Calculated properties

We ran HISS on Pd7V in Fm-3m and found that its wavenumber of the lowest-lying optical phonon at the Brillouin zone centre (negative if imaginary) is 95.06 cm^-1.
We ran rVV10 on Zr2HfS2Se4 in P3m1 (+1.5% biaxial strain in the (0001) plane) and found that its wavenumber of the lowest-lying optical phonon at the Brillouin zone centre (negative if imaginary) is 20.15 cm^-1.
We ran DFT (r2SCAN) on Mg2BeO3 in Imm2 and found that its wavenumber of the lowest-lying optical phonon at the Brillouin zone centre (negative if imaginary) is 215.5 cm^-1, its mean clamped-ion dielectric constant is 2.907 and its direction-averaged n(0) is 1.705.
We ran DFT (PBEsol) on Sc3Au in Pm-3n and found that its wavenumber of the lowest-lying optical phonon at the Brillouin zone centre (negative if imaginary) is -106.2 cm^-1.
When HgLi2SiSe4 in I-4 is calculated with DFT (r2SCAN), the wavenumber of the lowest-lying optical phonon at the Brillouin zone centre (negative if imaginary) is 43.12 cm^-1.
We ran DFT (PBEsol) on CGe2Si5 in I-42m and found that its wavenumber of the lowest-lying optical phonon at the Brillouin zone centre (negative if imaginary) is 136.1 cm^-1.
When In2Al2PAs3 in P3m1 (+2.4% biaxial strain in the (10-10) plane) is calculated with DFT (PBEsol), the wavenumber of the lowest-lying optical phonon at the Brillouin zone centre (negative if imaginary) is 40.81 cm^-1.
We ran SevenNet-l3i5 (machine-learned potential) on PdIn2 in I4/mcm and found that its wavenumber of the lowest-lying optical phonon at the Brillouin zone centre (negative if imaginary) is 59.75 cm^-1.
When Mn4NbTi in F-43m is calculated with SevenNet-0 (machine-learned potential), the wavenumber of the lowest-lying optical phonon at the Brillouin zone centre (negative if imaginary) is 79.26 cm^-1.
When ordered Mg0.2Cd0.2Zn0.6Te in R3m is calculated with DFT (r2SCAN), the wavenumber of the lowest-lying optical phonon at the Brillouin zone centre (negative if imaginary) is 23.94 cm^-1.
When ScSbSe in P4/nmm (+4.5% uniaxial strain along [001]) is calculated with MACE-MPA-0 (machine-learned potential), the wavenumber of the lowest-lying optical phonon at the Brillouin zone centre (negative if imaginary) is 51.71 cm^-1.
When Ti2HfS6 in P-31m is calculated with rVV10, the wavenumber of the lowest-lying optical phonon at the Brillouin zone centre (negative if imaginary) is 44.60 cm^-1.
We ran DFT (PBEsol) on In2CuAsS2 in I-4m2 and found that its wavenumber of the lowest-lying optical phonon at the Brillouin zone centre (negative if imaginary) is 44.17 cm^-1 and its phonon thermal conductivity κ_ph in the plane normal to c at 300 K is 7.161 W m⁻¹ K⁻¹.
We ran HSE06+D3(BJ) on GaYTe3 in Cmc21 and found that its wavenumber of the lowest-lying optical phonon at the Brillouin zone centre (negative if imaginary) is 28.02 cm^-1.
When CsKH2I4 in I422 is calculated with vdW-DF-cx, the wavenumber of the lowest-lying optical phonon at the Brillouin zone centre (negative if imaginary) is 14.71 cm^-1.
When Fe3Mn2 in Fmmm is calculated with PET-OMat-S (machine-learned potential), the wavenumber of the lowest-lying optical phonon at the Brillouin zone centre (negative if imaginary) is 61.24 cm^-1.
We ran DFT (r2SCAN) on Rb2KI3 in P-3m1 and found that its wavenumber of the lowest-lying optical phonon at the Brillouin zone centre (negative if imaginary) is 39.83 cm^-1.
We ran DFT (r2SCAN) on ordered BeHg0.5Zn0.5Se2 in Cm (+3.6% shear strain between [100] and [010]) and found that its wavenumber of the lowest-lying optical phonon at the Brillouin zone centre (negative if imaginary) is 28.73 cm^-1, its mean clamped-ion dielectric constant is 6.860 and its direction-averaged n(0) is 2.619.
When InAu2 in Fd-3m is calculated with hybrid DFT (HSE06), the wavenumber of the lowest-lying optical phonon at the Brillouin zone centre (negative if imaginary) is -52.92 cm^-1.
When Pt2TiGe3 in Pm is calculated with DFT (PBEsol), the wavenumber of the lowest-lying optical phonon at the Brillouin zone centre (negative if imaginary) is 86.18 cm^-1.
We ran DFT (r2SCAN) on Ca2SrSb2 in P-3m1 and found that its wavenumber of the lowest-lying optical phonon at the Brillouin zone centre (negative if imaginary) is 74.99 cm^-1, its orientation-averaged phonon thermal conductivity at 300 K is 2.766 W m⁻¹ K⁻¹, its phonon thermal conductivity κ_ph in the plane normal to c at 300 K is 2.646 W m⁻¹ K⁻¹, its c-axis lattice thermal conductivity at 300 K is 3.007 W m⁻¹ K⁻¹ and its Tr(κ_L)/3 at 300 K with zero isotopic mass variance is 2.783 W m⁻¹ K⁻¹.
When Ta4FeCo in I422 (+1.5% shear strain between [110] and [001]) is calculated with DFT (PBEsol), the wavenumber of the lowest-lying optical phonon at the Brillouin zone centre (negative if imaginary) is 92.42 cm^-1.
When Zn2SCl2 in P-3m1 is calculated with PBEsol+D3, the wavenumber of the lowest-lying optical phonon at the Brillouin zone centre (negative if imaginary) is 79.93 cm^-1.
We ran DFT (PBEsol) on MgCaSrP2 in Cmc21 and found that its wavenumber of the lowest-lying optical phonon at the Brillouin zone centre (negative if imaginary) is 89.39 cm^-1.